Calculated properties

1. Al$_{5}$GaInP$_{7}$ in R3m, rhombohedral: PET-OMAD-S (machine-learned potential) modulus of rigidity (Hill average) 40.35 GPa, VRH Young's modulus 103.5 GPa, elastic stiffness constant C$_{11}$ 140.7 GPa, elastic stiffness constant C$_{12}$ 52.20 GPa, elastic stiffness constant C$_{13}$ 43.24 GPa, elastic stiffness constant C$_{33}$ 153.0 GPa
2. ordered Ta$_{0.75}$Nb$_{0.25}$ in Cmcm, orthorhombic: PET-MAD-S 1.6 (machine-learned potential) modulus of rigidity (Hill average) 29.16 GPa, VRH Young's modulus 81.27 GPa, polycrystalline Poisson's ratio ν (Hill average) 0.394, v$_{L}$ (polycrystal) 3.385 km/s, transverse acoustic velocity v$_{T}$ in polycrystalline form 1.418 km/s, Debye temperature (elastic) 181.5 K; vs experiment: Ta0.75Nb0.25 (alloy, Im-3m): Debye temperature = 260 K
3. BiLaPb$_{2}$O$_{6}$ in C2/m, monoclinic, on the lattice of Ba2LaBiO6: DFT (PBEsol) modulus of rigidity (Hill average) 28.22 GPa, VRH Young's modulus 74.74 GPa, polycrystalline Poisson's ratio ν (Hill average) 0.324, v$_{L}$ (polycrystal) 3.571 km/s, transverse acoustic velocity v$_{T}$ in polycrystalline form 1.821 km/s
4. PdTi$_{2}$S$_{6}$ in P$\bar{1}$, triclinic: SevenNet-0+D3(BJ) (machine-learned potential) modulus of rigidity (Hill average) 24.86 GPa, VRH Young's modulus 65.36 GPa, polycrystalline Poisson's ratio ν (Hill average) 0.315
5. Pt$_{3}$Pd$_{3}$W$_{2}$ in C222, orthorhombic: PET-OMat-S (machine-learned potential) modulus of rigidity (Hill average) 93.90 GPa, VRH Young's modulus 250.3 GPa, polycrystalline Poisson's ratio ν (Hill average) 0.333, v$_{L}$ (polycrystal) 4.657 km/s, transverse acoustic velocity v$_{T}$ in polycrystalline form 2.331 km/s, Debye temperature (elastic) 313.7 K
6. ordered Mg$_{0.25}$Hg$_{0.75}$Te in P$\bar{4}$3m, cubic: BEEF-vdW modulus of rigidity (Hill average) 11.21 GPa, VRH Young's modulus 29.92 GPa, elastic stiffness constant C$_{11}$ 38.95 GPa, elastic stiffness constant C$_{12}$ 25.82 GPa, elastic stiffness constant C$_{44}$ 16.04 GPa, polycrystalline Poisson's ratio ν (Hill average) 0.335
7. Al$_{5}$Cu$_{3}$NiRh in P4mm, tetragonal: MACE-MPA-0 (machine-learned potential) modulus of rigidity (Hill average) 52.46 GPa, VRH Young's modulus 140.4 GPa, elastic stiffness constant C$_{11}$ 174.1 GPa, elastic stiffness constant C$_{12}$ 127.8 GPa, elastic stiffness constant C$_{13}$ 129.4 GPa, elastic stiffness constant C$_{33}$ 183.5 GPa
8. MoIn$_{2}$O$_{6}$ in I$\bar{4}$2m, tetragonal: PET-OMAD-S (machine-learned potential) modulus of rigidity (Hill average) 45.49 GPa, VRH Young's modulus 123.2 GPa, elastic stiffness constant C$_{11}$ 174.8 GPa, elastic stiffness constant C$_{12}$ 134.7 GPa, elastic stiffness constant C$_{13}$ 105.0 GPa, elastic stiffness constant C$_{33}$ 232.9 GPa
9. Mg3HgZnS5 in R3m: SevenNet-0 (machine-learned potential) modulus of rigidity (Hill average) 20.14 GPa, VRH Young's modulus 53.77 GPa, elastic stiffness constant C$_{11}$ 87.51 GPa, elastic stiffness constant C$_{12}$ 40.51 GPa, elastic stiffness constant C$_{13}$ 34.62 GPa, elastic stiffness constant C$_{33}$ 94.11 GPa
10. LaAuGa in P63/mmc: SevenNet-l3i5 (machine-learned potential) modulus of rigidity (Hill average) 21.31 GPa, VRH Young's modulus 57.60 GPa, polycrystalline Poisson's ratio ν (Hill average) 0.351, v$_{L}$ (polycrystal) 3.184 km/s, transverse acoustic velocity v$_{T}$ in polycrystalline form 1.524 km/s, Debye temperature (elastic) 175.8 K
11. Ga$_{2}$Rh$_{4}$CrMg in P4/mmm, tetragonal: SevenNet-l3i5 (machine-learned potential) modulus of rigidity (Hill average) 36.46 GPa, VRH Young's modulus 102.0 GPa, polycrystalline Poisson's ratio ν (Hill average) 0.398, v$_{L}$ (polycrystal) 4.838 km/s, transverse acoustic velocity v$_{T}$ in polycrystalline form 1.988 km/s, Debye temperature (elastic) 277.2 K
12. SnGe$_{2}$SiO$_{8}$ in Cmmm, orthorhombic: MACE-MPA-0 (machine-learned potential) modulus of rigidity (Hill average) 129.3 GPa, VRH Young's modulus 322.2 GPa, polycrystalline Poisson's ratio ν (Hill average) 0.246, v$_{L}$ (polycrystal) 8.106 km/s, transverse acoustic velocity v$_{T}$ in polycrystalline form 4.703 km/s, Debye temperature (elastic) 722.5 K
13. Sn$_{2}$Ir in Fm$\bar{3}$m, cubic: PET-MAD-S 1.6 (machine-learned potential) modulus of rigidity (Hill average) 34.06 GPa, VRH Young's modulus 92.60 GPa, elastic stiffness constant C$_{11}$ 155.5 GPa, elastic stiffness constant C$_{12}$ 86.80 GPa, elastic stiffness constant C$_{44}$ 33.87 GPa, polycrystalline Poisson's ratio ν (Hill average) 0.359
14. Ni$_{3}$Co$_{3}$Ge$_{2}$Si$_{4}$ in Pm, monoclinic: MACE-MPA-0 (machine-learned potential) modulus of rigidity (Hill average) 52.73 GPa, VRH Young's modulus 143.7 GPa, polycrystalline Poisson's ratio ν (Hill average) 0.362, v$_{L}$ (polycrystal) 5.876 km/s, transverse acoustic velocity v$_{T}$ in polycrystalline form 2.729 km/s, Debye temperature (elastic) 400.4 K
15. Sb$_{6}$TeO$_{12}$ in R$\bar{3}$, rhombohedral: SevenNet-l3i5 (machine-learned potential) modulus of rigidity (Hill average) 7.58 GPa, VRH Young's modulus 19.38 GPa, elastic stiffness constant C$_{11}$ 15.23 GPa, elastic stiffness constant C$_{12}$ 7.53 GPa, elastic stiffness constant C$_{13}$ 9.92 GPa, elastic stiffness constant C$_{33}$ 74.59 GPa
16. MoCo4Pt in F-43m: MACE-MPA-0 (machine-learned potential) modulus of rigidity (Hill average) 103.2 GPa, VRH Young's modulus 267.5 GPa, elastic stiffness constant C$_{11}$ 344.9 GPa, elastic stiffness constant C$_{12}$ 156.5 GPa, elastic stiffness constant C$_{44}$ 109.6 GPa, polycrystalline Poisson's ratio ν (Hill average) 0.297